Ti3TaN in No. 12 was studied in r²SCAN, where its hyperbolic bandwidth equals 0.00 eV and its mean imaginary dielectric constant ε₂ due to interband transitions at wavelengths of 800 to 2500 nm equals 48.
Within r2SCAN+rVV10, BaZnBi2 in No. 139 is found to have an enthalpy of formation of -0.6 eV atom⁻¹.
Within r²SCAN, SrCeNi2Ge4 in No. 38 is found to have a mean atoms-in-molecules (AIM) charge on Sr of 1.35 e, a mean atoms-in-molecules (AIM) charge on Ce of 1.51 e, a mean atoms-in-molecules (AIM) charge on Ni of -0.45 e and a mean atoms-in-molecules (AIM) charge on Ge of -0.49 e.
Sr3Cu3(PO4)4 in No. 15 was studied in r²SCAN, where its E_above_hull equals 6 meV per atom, its cohesive energy of the solid equals 5.36 eV atom⁻¹ and its density ρ equals 4.03 g/cm^3.